First-principles data

perovskite NiKF<sub>3</sub> (space group Pm-3m) by LAK -> theoretical energy band gap 3.61 eV; vs experimental value: band gap = 6.2 eV (cubic perovskite, approximate value)
VSnO4 (space group I41md), spins up-up-down-down by optPBE-vdW -> electronic density of states near the Fermi level (within about 0.4 eV) 0.376 states/eV per atom, largest atomic spin magnetic moment 0.921 μB, energy relative to the ferromagnetically initialized solution 32.42 meV per V atom
Mn2FeSi (space group P4/mmm) by MACE-MPA-0 (machine-learned potential) -> min. optical phonon freq. at Γ (imag. as negative) 86.08 cm-1
Co<sub>4</sub>PdPt<sub>3</sub> (space group P4mm), non-spin-polarized by GGA-PBEsol -> unit-cell parameter a 2.640 angstrom, length of lattice vector c 14.32 angstrom, theoretical density 15.43 g cm⁻³, mean nearest-neighbour (NN) spacing 2.529 angstrom
TiCaSiGeO<sub>7</sub> (space group P1) by r²SCAN -> reciprocal of the direction-averaged inverse hole effective mass 2.502 mₑ
Y<sub>2</sub>InSc<sub>4</sub>N<sub>7</sub> (space group R-3m), at a pressure of 4.5 GPa by r²SCAN -> theoretical energy band gap 0.67 eV
CmPt2 (space group Fd-3m), -1% uniaxial strain along [111] by HSE06 -> electronic density of states near the Fermi level (within about 0.2 eV) 0.309 states/eV per atom, spin polarisation near the Fermi level 28.51 %, largest atomic spin magnetic moment 6.921 μB
GaCrCo<sub>2</sub>O<sub>6</sub> (space group R3), -0.8% equibiaxial strain in (0001) by HSE03 -> theoretical energy band gap 2.50 eV